First-principles data

1. amorphous In-Ga-Zn oxide (In:Ga:Zn = 2:2:1), Ga atom (bonded to 5 O; 3.87 Å from the defect) at interstitial H (charge -1; as H on metal; nearest metals Zn at 1.6 Å, In at 1.9 Å, In at 3.0 Å, Zn at 3.3 Å and Zn at 3.3 Å): DFT-r2SCAN (remark: such values missed their lab check; a learned potential made the glass; usually not the lowest form at this charge; includes a lasting rearrangement of the glass) quadrupole coupling C_Q of ⁷¹Ga 27.2 MHz, field-gradient asymmetry η 0.29
2. In-Ga-O in the amorphous phase (In:Ga at. ratio 1:1), Ga atom (bonded to 4 O; 3.43 Å from the defect) at interstitial H (charge +1; as a hydroxyl; nearest metals Ga at 2.5 Å, Ga at 2.6 Å, In at 2.7 Å, In at 3.0 Å and In at 3.0 Å): HSE06 on r2SCAN geometries (remark: such values missed their lab check; a learned potential made the glass) quadrupole coupling C_Q of ⁷¹Ga 16.7 MHz
3. amorphous In-Ga-Zn oxide (In:Ga:Zn = 1:1:2), Ga atom (bonded to 4 O; to 5 O without the defect; 3.37 Å from the defect) at interstitial H (charge +1; as a hydroxyl; nearest metals Zn at 2.3 Å, Zn at 2.6 Å, Zn at 2.6 Å, In at 2.7 Å and In at 2.8 Å): LAK on r2SCAN geometries (remark: such values missed their lab check; a learned potential made the glass) quadrupole coupling C_Q of ⁷¹Ga 19.1 MHz
4. amorphous InGaZnO4 of low density (5.53 g/cm³), Ga atom (neighbours O at 1.87, 1.87 and 1.88 Å; H at 1.57 Å; nearest metal Zn at 2.94 Å; 1.57 Å from the defect) at an O vacancy holding one H (charge -1; as H on metal; the missing O was bonded to 2 In and 1 Ga; nearest metals In at 1.9 Å, Ga at 1.9 Å, In at 2.1 Å, Zn at 3.9 Å and Zn at 3.9 Å): DFT-r2SCAN (remark: such values missed their lab check; a learned potential made the glass; metals trap two of the electrons, and in HSE06 such forms are almost never as stable as charge +1; the sign means little, as η is near 1) quadrupole coupling C_Q of ⁷¹Ga -18.0 MHz, field-gradient asymmetry η 0.95
5. amorphous mixed oxide of indium, gallium and zinc in the atomic proportions 4:1:1, Ga atom (bonded to 4 O at 1.80 to 1.91 Å), quenched structure 1, no defects: DFT-r2SCAN (remark: such values missed their lab check; a learned potential made the glass) quadrupole coupling C_Q of ⁷¹Ga 24.3 MHz, field-gradient asymmetry η 0.36
6. a-Ga2O3, Ga atom (bonded to 4 O; 3.14 Å from the defect) at an O vacancy (charge 0; the missing O was bonded to 3 Ga; nearest metals Ga at 1.5 Å, Ga at 1.7 Å, Ga at 2.0 Å, Ga at 2.8 Å and Ga at 3.1 Å): LAK on r2SCAN geometries (remark: such values missed their lab check; a learned potential made the glass) quadrupole coupling C_Q of ⁷¹Ga 21.6 MHz
7. amorphous mixed oxide of indium, gallium and zinc in the atomic proportions 1:1:4, Ga atom (bonded to 4 O; 3.18 Å from the defect) at an O vacancy holding two H (charge 0; as two H on metals; the missing O was bonded to 1 In and 3 Zn; nearest metals Zn at 1.9 Å, Zn at 2.1 Å, Zn at 2.3 Å, In at 2.6 Å and Zn at 3.1 Å): LAK on r2SCAN geometries (remark: such values missed their lab check; a learned potential made the glass) quadrupole coupling C_Q of ⁷¹Ga 11.4 MHz
8. amorphous mixed oxide of indium, gallium and zinc in the atomic proportions 3:1:2, Ga atom (bonded to 5 O at 1.86 to 2.05 Å), quenched structure 5, no defects: HSE06 on r2SCAN geometries (remark: such values missed their lab check; a learned potential made the glass) quadrupole coupling C_Q of ⁷¹Ga -19.2 MHz
9. Ga-Zn-O in the amorphous phase (Ga:Zn at. ratio 5:1), Ga atom (bonded to 4 O; 3.49 Å from the defect) at an O vacancy (charge +2; the missing O was bonded to 1 Ga and 2 Zn; nearest metals Ga at 2.3 Å, Zn at 2.9 Å, Ga at 2.9 Å, Zn at 2.9 Å and Ga at 3.3 Å): DFT-r2SCAN (remark: such values missed their lab check; a learned potential made the glass) quadrupole coupling C_Q of ⁷¹Ga 13.1 MHz, field-gradient asymmetry η 0.64
10. amorphous mixed oxide of indium, gallium and zinc in the atomic proportions 3:2:1, Ga atom (bonded to 5 O; to 6 O without the defect; 2.37 Å from the defect) at an O vacancy holding one H (charge +1; as H on metal; the missing O was bonded to 2 In and 2 Ga; nearest metals In at 2.0 Å, Ga at 2.3 Å, In at 2.3 Å, Ga at 2.4 Å and In at 2.9 Å): LAK on r2SCAN geometries (remark: such values missed their lab check; a learned potential made the glass) quadrupole coupling C_Q of ⁷¹Ga -9.4 MHz
11. In-Ga-O in the amorphous phase (In:Ga at. ratio 1:5), Ga atom (bonded to 4 O at 1.83 to 1.89 Å) (the 2nd highest in coupling of 3 such), quenched structure 1, no defects: LAK on r2SCAN geometries (remark: such values missed their lab check; a learned potential made the glass) quadrupole coupling C_Q of ⁷¹Ga 8.9 MHz
12. amorphous mixed oxide of indium, gallium and zinc in the atomic proportions 1:3:2, Ga atom (bonded to 4 O; 3.00 Å from the defect) at interstitial H (charge +1; as a hydroxyl; nearest metals Zn at 2.4 Å, In at 2.4 Å, Zn at 2.5 Å, Zn at 2.7 Å and Zn at 2.7 Å): DFT-r2SCAN (remark: such values missed their lab check; a learned potential made the glass; the sign means little, as η is near 1) quadrupole coupling C_Q of ⁷¹Ga 11.8 MHz, field-gradient asymmetry η 0.99
13. amorphous mixed oxide of indium, gallium and zinc in the atomic proportions 4:2:3, Ga atom (bonded to 5 O; 3.41 Å from the defect) at interstitial H (charge -1; as a hydroxyl; nearest metals Zn at 2.7 Å, Ga at 2.7 Å, Zn at 2.7 Å, In at 2.8 Å and In at 3.0 Å): DFT-r2SCAN (remark: such values missed their lab check; a learned potential made the glass; metals trap two of the electrons, and in HSE06 such forms are almost never as stable as charge +1; includes a lasting rearrangement of the glass) quadrupole coupling C_Q of ⁷¹Ga 19.8 MHz, field-gradient asymmetry η 0.45
14. In-Ga-O in the amorphous phase (In:Ga at. ratio 1:2), Ga atom (bonded to 4 O; to 5 O without the defect; 2.11 Å from the defect) at an O vacancy (charge +2; the missing O was bonded to 1 In and 2 Ga; nearest metals Ga at 2.1 Å, In at 2.1 Å, Ga at 2.2 Å, Ga at 2.6 Å and Ga at 3.4 Å): HSE06 on r2SCAN geometries (remark: such values missed their lab check; a learned potential made the glass; includes a lasting rearrangement of the glass) quadrupole coupling C_Q of ⁷¹Ga 22.1 MHz
15. amorphous In-Ga-Zn oxide (In:Ga:Zn = 2:3:1), Ga atom (bonded to 5 O; to 4 O without the defect; 2.96 Å from the defect) at interstitial H (charge -1; as H on metal; nearest metals Zn at 1.6 Å, Ga at 1.9 Å, Zn at 2.3 Å, Ga at 2.8 Å and Ga at 3.0 Å): HSE06 on r2SCAN geometries (remark: such values missed their lab check; a learned potential made the glass; usually not the lowest form at this charge) quadrupole coupling C_Q of ⁷¹Ga -21.0 MHz
16. Ga-Zn-O in the amorphous phase (Ga:Zn at. ratio 1:1), Ga atom (bonded to 4 O; 2.70 Å from the defect) at an O vacancy (charge +2; the missing O was bonded to 2 Ga and 1 Zn; nearest metals Zn at 2.7 Å, Ga at 2.7 Å, Ga at 3.1 Å, Zn at 3.7 Å and Ga at 3.8 Å): HSE06 on r2SCAN geometries (remark: such values missed their lab check; a learned potential made the glass; the sign means little, as η is near 1) quadrupole coupling C_Q of ⁷¹Ga 22.2 MHz
17. amorphous mixed oxide of indium, gallium and zinc in the atomic proportions 1:2:1, Ga atom (bonded to 5 O at 1.86 to 2.00 Å), quenched structure 3, no defects: r2SCAN with semicore states (remark: such values missed their lab check; a learned potential made the glass) quadrupole coupling C_Q of ⁷¹Ga 15.6 MHz
18. amorphous In-Ga-Zn oxide (In:Ga:Zn = 1:4:1), Ga atom (bonded to 5 O at 1.86 to 2.16 Å), defect-free, quenched sample 2: LAK on r2SCAN geometries (remark: such values missed their lab check; a learned potential made the glass) quadrupole coupling C_Q of ⁷¹Ga 12.0 MHz
19. amorphous mixed oxide of indium, gallium and zinc in the atomic proportions 1:3:6, Ga atom (bonded to 4 O at 1.84 to 1.87 Å), quenched structure 1, no defects: DFT-r2SCAN (remark: such values missed their lab check; a learned potential made the glass) quadrupole coupling C_Q of ⁷¹Ga 12.4 MHz, field-gradient asymmetry η 0.47